First-principles data

1. RuMo3N4 [P-6m2], niobium incorporated on the molybdenum sublattice (Nb_Mo) (site 1 of 4), dopant: Nb, 16.7%: HISS (remark: doubtful: a reported test of magnetic order or of stability may not show what is said of it) electronic density of states near the Fermi level (within about 0.4 eV) 0.322 states/eV per atom
2. Ti10Ge7 [P-31m], V substituting for Ti (site 2 of 3), 1 in 20: DFT (r2SCAN) electronic density of states near the Fermi level (within about 0.4 eV) 0.661 states/eV per atom
3. SnAg3La4 [I4/mmm]: r2SCAN+SOC electronic density of states near the Fermi level (within about 0.4 eV) 0.968 states/eV per atom
4. ZnTi3N [Cmcm], phosphorus incorporated on the nitrogen sublattice (P_N), substitution level 1/6: HISS electronic density of states near the Fermi level (within about 0.4 eV) 0.377 states/eV per atom
5. Pd3CaSr2Sb4 [P-4m2], neutral vacancy on the antimony sublattice (V_Sb) (site 1 of 3), 30-atom simulation cell: SOGGA11 electronic density of states near the Fermi level (within about 0.4 eV) 0.443 states/eV per atom
6. Ru5Si3 [Pbam], germanium incorporated on the silicon sublattice (Ge_Si) (8-fold site), substitution level 1/12: DFT (LDA) electronic density of states near the Fermi level (within about 0.4 eV) 0.810 states/eV per atom
7. Sc2NiIn [P4/mmm], neutral C interstitial, 32-atom cell: DFT (r2SCAN) electronic density of states near the Fermi level (within about 0.4 eV) 0.527 states/eV per atom
8. AlAu6La2 [P-3m1], neutral antisite gold on the lanthanum sublattice (Au_La), 27-atom simulation cell: DFT (r2SCAN) electronic density of states near the Fermi level (within about 0.4 eV) 0.358 states/eV per atom
9. CuCa2N2 [I4/mmm]: DFT (LDA) electronic density of states near the Fermi level (within about 0.4 eV) 0.603 states/eV per atom
10. Al2GaY [P4/mmm]: r2SCAN+rVV10 electronic density of states near the Fermi level (within about 0.4 eV) 0.311 states/eV per atom
11. MoZr2Ge2 [P4/mbm], hafnium incorporated on the zirconium sublattice (Hf_Zr), substitution level 1/12: r2SCAN+SOC electronic density of states near the Fermi level (within about 0.4 eV) 0.341 states/eV per atom
12. Al3Ni2V [P4/mmm]: DFT (LDA) electronic density of states near the Fermi level (within about 0.4 eV) 0.519 states/eV per atom
13. AlNiCo [I4_1md]: DFT (r2SCAN) electronic density of states near the Fermi level (within about 0.4 eV) 0.613 states/eV per atom, spin polarisation in the vicinity of the Fermi level -33.44 %, highest spin magnetic moment among all atomic sites 1.731 μB
14. Sn3InPd4Ba2 [C222], gold incorporated on the palladium sublattice (Au_Pd) (site 2 of 3), substitution level 1/12: v2-sregTM electronic density of states near the Fermi level (within about 0.4 eV) 0.585 states/eV per atom
15. Sc4BBi2 [I4/mmm], antimony incorporated on the bismuth sublattice (Sb_Bi), substitution level 1/10: DFT-PBEsol electronic density of states near the Fermi level (within about 0.4 eV) 0.617 states/eV per atom
16. Ti3Pd [Pm-3n]: DFT-PBEsol electronic density of states near the Fermi level (within about 0.4 eV) 1.309 states/eV per atom
17. Ti2Se [C2/m]: r2SCAN+SOC electronic density of states near the Fermi level (within about 0.4 eV) 0.860 states/eV per atom
18. Al5NiPt4 [Cmmm]: AM05 electronic density of states near the Fermi level (within about 0.4 eV) 0.377 states/eV per atom
19. WHf2Cr2C5 [R-3m], molybdenum incorporated on the tungsten sublattice (Mo_W), substitution level 1/4: DFT (r2SCAN) electronic density of states near the Fermi level (within about 0.4 eV) 0.307 states/eV per atom, spin polarisation in the vicinity of the Fermi level 37.65 %, net magnetic moment of the simulation cell (spin only) 17.09 μB, highest spin magnetic moment among all atomic sites 2.254 μB
20. Ga3RhCa [I4mm]: TM electronic density of states near the Fermi level (within about 0.4 eV) 0.480 states/eV per atom
21. W3TaSe7Te [P3m1]: rev-vdW-DF2 electronic density of states near the Fermi level (within about 0.4 eV) 0.263 states/eV per atom
22. InAgAuPd [I-4m2], cadmium incorporated on the palladium sublattice (Cd_Pd), dopant: Cd, 12.5%: DFT-PBEsol electronic density of states near the Fermi level (within about 0.4 eV) 0.350 states/eV per atom
23. AlV4C2P [P-6m2], silicon incorporated on the carbon sublattice (Si_C), substitution level 1/8: DFT (r2SCAN) electronic density of states near the Fermi level (within about 0.4 eV) 0.507 states/eV per atom
24. YGa3 [Pm-3m], neutral Y interstitial, 32-atom cell: DFT (r2SCAN) electronic density of states near the Fermi level (within about 0.4 eV) 0.386 states/eV per atom